DFT results

LaNiCuSi2 in I-4m2 by r2SCAN meta-GGA => PDOS(EF) of lanthanum 5d orbitals per eV per atom of La 0.53, PDOS(EF) of lanthanum 4f orbitals per eV per atom of La 0.074, PDOS(EF) of nickel 3d orbitals per eV per atom of Ni 0.55, PDOS(EF) of copper 3d orbitals per eV per atom of Cu 0.12, PDOS(EF) of silicon 3p orbitals per eV per atom of Si 0.28
ThVO4Cl in C2/m, #12 by r2SCAN + SOC => valence-band spin splitting 0.00 meV, α (VB spin splitting) 0.00 eV Å, energy separation of the spin-split conduction bands 0.00 meV, SOC-induced spin-splitting parameter α (conduction band) 0.00 eV Å
SrRhPdAl5 in Imm2, #44 by r2SCAN meta-GGA => ωp 4.92 eV, root-mean-square Fermi velocity 6.62 ×10⁵ m/s, ρλ 14.1 ×10⁻¹⁶ Ω m², ħω_p,min 4.00 eV, plasma frequency along the direction where it is highest 5.66 eV, ρλ product along the best axis 11.0 ×10⁻¹⁶ Ω m²
CaHf2Zr3N6 in C2/m by r2SCAN meta-GGA => C46 -11.3 GPa
Au2Al in Cmc2_1, #36 by r2SCAN meta-GGA => interband ε2 at 3 eV 10, interband ε2 at 5 eV 4.5
Y4AuPTe2 in P2/m, #10 by r2SCAN+rVV10 => PDOS(EF) of yttrium 4d orbitals per eV per atom of Y 0.89, PDOS(EF) of gold 5d orbitals per eV per atom of Au 0.056, PDOS(EF) of phosphorus 3p orbitals per eV per atom of P 0.080, PDOS(EF) of tellurium 5s orbitals per eV per atom of Te 0.008, PDOS(EF) of tellurium 5p orbitals per eV per atom of Te 0.11
CaPt3O6 in Cmmm, #65 by r2SCAN meta-GGA => effective mass of holes in the c direction 0.30 mₑ, hole mass along the b-axis 20 mₑ, a-axis hole mass mh,a 32 mₑ
Rb3LaAc2Se6 in C2/m by r2SCAN+rVV10 => principal component of the electric field gradient at the lanthanum site 4.38 ×10²¹ V/m², EFG asymmetry parameter η at the La site 0.13, absolute value of the nuclear quadrupole coupling constant of lanthanum 21.8 MHz, max. NQR freq. (La) 4.66 MHz, principal component of the electric field gradient at the actinium site 10.7 ×10²¹ V/m², EFG asymmetry parameter η at the Ac site 0.14
C12H14N2NiO8 in P-1 by r2SCAN+rVV10 => conduction-band effective mass 5.20 mₑ
Mg5ZnSn in P4/mmm, #123 by r2SCAN meta-GGA => maximum ρλ over the transport axes 20.6 ×10⁻¹⁶ Ω m²
SnNbSe2 in P6_3/mmc, #194 by r2SCAN meta-GGA => interband ε2 at 0.5 eV 39, interband ε2 at 0.75 eV 13, interband ε2 at 1 eV 11, interband ε2 at 1.25 eV 8.5, interband ε2 at 1.5 eV 11, interband ε2 at 2 eV 10
CsTl2BrF2 in P2_1/m, #11 by r2SCAN+rVV10 => energy separation ΔE to the next valence band 0.13 eV
Pd2PtGe4 in C2/m, #12 by r2SCAN meta-GGA => atomic volume 17.1 A^3/atom
Na3LiHf2Se6 in C2/m, #12 by r2SCAN meta-GGA => closest Hf–Se contact distance 2.68 Å, closest Li–Se contact distance 2.81 Å, closest Na–Se contact distance 2.90 Å
Ba2Au4AlGe3 in P-4m2, #115 by r2SCAN meta-GGA => spectral width of the hyperbolic regime 0.00 eV, interband ε2 averaged over 800–2500 nm 28
Ti4PdCu in P4/mmm, #123 by r2SCAN meta-GGA => ωp 3.19 eV, root-mean-square Fermi velocity 3.88 ×10⁵ m/s, ρλ 19.5 ×10⁻¹⁶ Ω m², ħω_p,min 2.71 eV, plasma frequency along the direction where it is highest 3.41 eV, ρλ product along the best axis 16.8 ×10⁻¹⁶ Ω m²
SrSn2GeBr8 in P2/m by r2SCAN+rVV10 => number of 4p electrons per bromine atom in filled states 5.4, normalized first moment of the occupied Br 4p projected density of states about the VBM -2.77 eV
Ca2Ni2Al in C2/c by r2SCAN meta-GGA => PDOS(EF) of calcium 3d orbitals per eV per atom of Ca 0.23, PDOS(EF) of nickel 3d orbitals per eV per atom of Ni 0.35, PDOS(EF) of aluminum 3p orbitals per eV per atom of Al 0.73
Sc5Bi in Cmmm by r2SCAN meta-GGA => interband ε2 at 0.5 eV 54, interband ε2 at 0.75 eV 46, interband ε2 at 1 eV 31, interband ε2 at 1.25 eV 21, interband ε2 at 1.5 eV 16, interband ε2 at 2 eV 13
Bi24O33(AsO4)2 in P222, #16 by r2SCAN meta-GGA => number of 4p electrons per arsenic atom in filled states 1.2, normalized first moment of the occupied As 4p projected density of states about the VBM -5.54 eV, number of 2p electrons per oxygen atom in filled states 5.0, normalized first moment of the occupied O 2p projected density of states about the VBM -3.13 eV
LaY2Ga6 in P6/mmm, #191 by r2SCAN meta-GGA => maximum ρλ over the transport axes 20.0 ×10⁻¹⁶ Ω m²
Zr2Mn2Ge2C in I4/mmm, #139 by r2SCAN meta-GGA => slope of ln(magnetic moment) vs. ln(volume) 1.32, bulk modulus 116 GPa
AcH(CN2) in Cmcm, #63 by r2SCAN meta-GGA => energy separation ΔE to the next valence band 0.00 eV
BaLaAsO in Pmc21 by r2SCAN+rVV10 => average QTAIM charge of Ba 1.40 e, average QTAIM charge of La 1.81 e, average QTAIM charge of As -1.79 e, average QTAIM charge of O -1.41 e